{"compound": "(Me2N)2GeH2 (T = 120 °C)", "method": "PySCF (B3LYP, small basis)", "saddle-point energy on oxide [eV]": 0.20, "reaction energy on oxide [eV]": -0.50, "log₁₀ S (selectivity for oxide)": 8.74, "log10 of the fractional coverage of the slower surface": -8.25}
{"compound": "ordered BeTe₀.₅Se₀.₅", "space_group": "R3m, #160", "method": "vdW-DF-cx", "calculated density [g cm⁻³]": 4.71, "energy relative to competing phases [meV atom⁻¹]": 43}
{"compound": "PuSrN₂", "space_group": "R-3m, #166", "method": "r²SCAN", "V/N [Å3/atom]": 16.5}
{"compound": "Ti2CoGa8", "space_group": "P4/mmm", "method": "r²SCAN", "calculated density [g cm⁻³]": 7.13, "energy relative to competing phases [meV atom⁻¹]": 22, "cohesive energy of the solid [eV per atom]": 3.67, "DOS(E_F) [per eV per atom]": 0.36}
{"compound": "annealed Ga-doped Si (Ga content 10^19.1 cm⁻³, growth temperature 700 °C, hydrogen pressure during growth 10^−2.5 bar, annealing temperature 400 °C)", "method": "VASP (PBEsol with hybrid band edges)", "log10 of the hole concentration in cm⁻³": 19.10, "base-10 logarithm of the compensating charge per cubic centimeter": 13.45, "log10 dopant solubility [cm^-3]": 18.90, "supersaturation of the dopant [eV]": 0.0756}
{"compound": "defect chalcopyrite cadmium aluminum selenide", "space_group": "I-4, #82", "method": "r²SCAN+rVV10", "heat of formation [eV per atom]": -0.95}
{"compound": "B2 MgLi", "space_group": "Pm-3m, #221", "system": "(110) facet", "method": "r²SCAN+rVV10", "E_vac − E_F [eV]": 3.71}
{"compound": "Ca3Be4Zn2As6", "space_group": "C2/c", "method": "r²SCAN+rVV10", "calculated density [g cm⁻³]": 4.41, "energy relative to competing phases [meV atom⁻¹]": 12, "cohesive energy of the solid [eV per atom]": 3.70}